Calculated properties

compound  symmetry  case  functional  remark  result
Ta<sub>2</sub>AlC MAX phase  -  beryllium at the aluminum position, 1 out of 8  r2SCAN+SOC  -  average DOS within approximately ±0.4 eV of the Fermi level 0.289 states/eV per atom
Mg<sub>3</sub>Cd<sub>3</sub>Zn<sub>2</sub>Se<sub>8</sub>  #81  neutral selenium vacancy (next to 2 Cd, 1 Mg and 1 Zn), 32-atom simulation cell, with respect to the elemental phases  hybrid DFT (HSE06)  doubtful: it includes the strain energy of another functional's geometry  E<sub>form</sub> 3.08 eV
V<sub>5</sub>Pt<sub>4</sub>Ni (101) surface  #123  film thickness 5.3 Å  DFT (r2SCAN)  -  average DOS within approximately ±0.2 eV of the Fermi level 0.980 states/eV per atom
HfMnIr<sub>2</sub>  #47  neutral hafnium vacancy, 32-atom simulation cell, with respect to the elemental phases  MACE-MPA-0 (machine-learned potential)  -  E<sub>form</sub> 4.27 eV
Zr<sub>4</sub>AgZn  #123  neutral zinc antisite on the silver site, 24-atom host supercell  r2SCAN+D3(BJ)-ATM+SOC  -  average DOS within approximately ±0.4 eV of the Fermi level 0.772 states/eV per atom
CrIn<sub>2</sub>Se<sub>4</sub>  #74  neutral chromium antisite on the indium site (6-fold site), 28-atom simulation cell, with respect to the elemental phases  DFT (PBEsol)  -  E<sub>form</sub> 0.05 eV
Sc<sub>3</sub>Se  #62  -  DFT (r2SCAN)  -  average DOS within approximately ±0.4 eV of the Fermi level 0.930 states/eV per atom
MnAl  #221  -  r2SCAN+rVV10  -  volume 13.7 Å³ per atom
ordered Cs<sub>0.2</sub>Rb<sub>0.8</sub>Br  #71  -  hybrid DFT (HSE06)  -  calculated widest band gap in the vicinity of the Fermi level 5.438 eV; calculated HOMO-LUMO energy gap ΔE<sub>HL</sub> 5.438 eV
Sc<sub>3</sub>SiSe  #11  -  DFT (PBEsol)  -  ΔH<sub>f</sub> -1.01 eV atom⁻¹
ZrTiSe<sub>2</sub>Te<sub>2</sub>  #6  sheet, 2 monolayers  rVV10  -  cleavage energy 0.43 J/m2
FeAsO<sub>4</sub>  #2  cobalt at the iron position, 1 out of 10  r2SCAN+rVV10  -  net spin magnetisation per cell 1 μ_B; largest atomic spin magnetic moment 3.946 μ_B
Li<sub>2</sub>TeF<sub>6</sub>  #162  -  DFT (LDA)  -  calculated direct gap E<sub>g</sub>,dir 4.241 eV
Y2CuSe  R-3m  neutral Cu vacancy, 28-atom cell  DFT (r2SCAN)  -  average DOS within approximately ±0.4 eV of the Fermi level 0.713 states/eV per atom
Pt2CoRu5Al8  I4/mmm  -  DFT (PBEsol)  -  volume 13.2 Å³ per atom
CsO<sub>3</sub>Br (11-20) surface  #160  film thickness 9.7 Å  DFT (PBEsol)  -  E<sub>surf</sub> 0.17 J/m2
Fe<sub>3</sub>PtNi<sub>4</sub>  #47  neutral nickel antisite on the iron site (site 3 of 3), 32-atom host supercell  DFT (r2SCAN)  -  average DOS within approximately ±0.4 eV of the Fermi level 0.720 states/eV per atom; spin polarization P close to the Fermi level -58.20 %; net spin magnetisation per cell 46.67 μ_B; largest atomic spin magnetic moment 3.218 μ_B
Ni<sub>5</sub>Ga<sub>2</sub>Sb  #139  neutral antimony vacancy, 32-atom simulation cell, with respect to the elemental phases  DFT (r2SCAN)  -  E<sub>form</sub> 2.61 eV
TiNbFe<sub>4</sub> (10-10) surface  #164  film thickness 4.0 Å  DFT (r2SCAN)  doubtful  net spin moment 1.28 μB per atom
CaTl2O4  Cmcm  neutral Tl vacancy, 42-atom cell  DFT (PBEsol)  doubtful  calculated widest band gap in the vicinity of the Fermi level 0.352 eV
Rb<sub>2</sub>NaMnH<sub>6</sub>  #164  -  hybrid DFT (HSE06)  doubtful  calculated widest band gap in the vicinity of the Fermi level 2.525 eV
SnSb<sub>2</sub>Te<sub>4</sub>  #166  phosphorus at the antimony position, 1 out of 8  hybrid DFT (HSE06)  -  calculated widest band gap in the vicinity of the Fermi level 0.517 eV; calculated HOMO-LUMO energy gap ΔE<sub>HL</sub> 0.517 eV
PbSnO<sub>3</sub>  #148  aluminum at the tin position, 1 out of 8  DFT (PBEsol)  doubtful: it relaxed to a cell whose proportions differ from the given one's by over 8%  substitution energy E<sub>sub</sub> -1.46 eV
Y<sub>6</sub>BS<sub>5</sub>  #12  -  HSE03  -  average DOS within approximately ±0.4 eV of the Fermi level 0.292 states/eV per atom